Calculated properties

Formula & Symmetry & Functional & Plasma frequency [eV] & RMS Fermi velocity [×10⁵ m/s] & Electrical resistivity times electron MFP [×10⁻¹⁶ Ω m²] & Minimum plasma frequency [eV] & Maximum plasma energy ħω_p [eV] & Product of resistivity and electron mean free path along the most favourable axis [×10⁻¹⁶ Ω m²] \\
\hline
AuTi4C2S & P-6m2, no. 187 & DFT-r2SCAN & 3.11 & 2.87 & 16.4 & 2.57 & 3.35 & 14.1 \\